First-principles data

N at an asymmetric GB (misorientation angle 70°, planes (10 -6 -4 1)/(8 -6 -2 -9)) in Ru (hcp), lowest-energy solute arrangement identified, 1.99 per nm²
functional: RPBE
remark: not checked against measurements; a lower structure may exist
segregation energy from its most stable site in bulk Ru, mean per solute atom (negative if bound): -1.94 eV